At the r²SCAN level, Sc2Ca2Na11As3 (No. 164) (spin-orbit: if heavy) shows a lowest principal value of ρe-ph at 300 K from r2SCAN with any correction for spin-orbit interaction of 5.79 μΩ·cm, a resistivity along the most resistive direction divided by that along the least resistive (r²SCAN, any spin-orbit correction included) of 57.58, a phonon-limited resistivity at 77 K from the Ziman formula (r2SCAN, including any spin-orbit correction) of 1.68 μΩ·cm, a phonon-limited TCR at 300 K (r2SCAN, including any SOC correction) of 0.348 % per K, a Drude relaxation time at 300 K of 33.2 fs and a r2SCAN plasma frequency of 4.14 eV.
According to AMSET without the carriers' screening of phonons (r2SCAN's bands fitted to HSE06's, with spin-orbit coupling), NiBaO2 (No. 63) (temperature: 600, bands: hse06, carriers: holes, doping: 19) has a hole mobility at 600 K (AMSET) of 1 cm²/Vs, a hole drift mobility along the second-best axis at T = 600 K from AMSET of 0.0 cm²/Vs, a polar optical phonon (POP) fraction of intrinsic hole scattering at 600 K of 96 %, a hole POP scattering rate at 600 K (undoped crystal) of 1057.2 per ps, a μp from AMSET at 600 K and 10¹⁹ holes/cm³ of 1 cm²/Vs and a σ (p = 10¹⁹ cm⁻³, 600 K, AMSET) of 1 S/cm.
According to r2SCAN with the gap of HSE06, with independent particles, GaCuGeSiAsP3 (No. 1) has a maximum principal index of refraction at λ = 1550 nm of 3.48.
At the r²SCAN level, Bi6PbO12 (No. 2) shows an aa component of the lattice thermal conductivity tensor at 300 K (BTE with r2SCAN force constants) of 1.36 W/mK, a lattice contribution to the thermal conductivity along b at 300 K (Boltzmann transport, r2SCAN meta-GGA) of 1.32 W/mK, a lattice thermal conductivity along [001] at 300 K obtained by solving the BTE with r2SCAN force constants of 0.94 W/mK, a cutoff MFP giving half of the total lattice thermal conductivity at 300 K by the BTE with the r2SCAN meta-GGA of 15.1 nm, an average lattice thermal conductivity κL at 300 K without isotope scattering (Boltzmann transport equation, r2SCAN) of 1.21 W/mK and a 4-phonon to total scattering rate ratio for heat-carrying modes (phonon BTE, r2SCAN, 300 K) of 13.2 %.
At the r2SCAN with the coupling to phonons level, Nb4C3O2 (Cm) shows a linear specific heat coefficient at the r2SCAN level of 9.00 mJ/(mol K²).
At the GGA-PBEsol level, Zr2ScN3 (No. 186) shows an E_f of -2.01 eV atom⁻¹.
According to G₀W₀@r2SCAN, 3C-AlN has a calculated spin-orbit-corrected G0W0 minimum direct gap of 6.33 eV and a calculated minimum direct gap minus fundamental gap from G0W0 with spin-orbit coupling of 0.98 eV.
At the HSE level, BiGa2NaKSb7 (No. 31) shows a calculated bandgap energy of 0.69 eV.
At the r²SCAN level, the (012) facet of AuAg2 (No. 71) shows a surface energy γ of 0.99 J/m2.
At the the Bethe-Salpeter equation for an X-ray absorption spectrum (on r2SCAN's bands) level, MgAl14O30N2H6 (No. 2) (element: N) shows a BSE-calculated cross-section σ at the first peak of the nitrogen K-edge NEXAFS spectrum of 7.27 Mb.
According to r²SCAN, the (121) surface of Cu4SiS5 (I-4) has a surface energy γ of 0.62 J/m2.
According to r²SCAN, the (100) facet of Ta2AgKSi4O14 (No. 7) (remark: may be polar) has a surface energy γ of 0.68 J/m2.
At the r2SCAN+rVV10 level, Cu4Pd4Ba5 (No. 166) shows a magnetic moment per atom of 0.00 μB per atom.
According to perturbation theory (r2SCAN), ordered SiTe0.5S0.5 (No. 1) (temperature: 900, bands: hse06, carriers: holes, doping: 19) has an ε∞ (AMSET input) of 7.8.
According to r²SCAN, Ca16Si14BAsN32 (P2) has a magnetic moment per atom of 0.00 μB per atom.
At the HSE06, on the structure from r2SCAN level, VNbTiO6 (No. 7) shows an electronic contribution to the dielectric constant of 5.68.